DFT results

rVV10 run on InSe3 (No. 1), two-dimensional (2D) nanosheet, 1 ML finished: electron affinity = 4.52 eV
DFT-r2SCAN run on Sn(0001) surface (No. 194), 7.6-Å-thick slab passivated with hydrogen finished: electron affinity = 4.28 eV
GAM run on CdMn2Br6, Se-on-Br substitution in a sheet, 1/24 substitution finished: electron affinity = 5.87 eV
HISS run on Bi2Sb4S3Te6 (No. 8), two-dimensional (2D) nanosheet, 1 ML (remark: doubtful) finished: electron affinity = 4.45 eV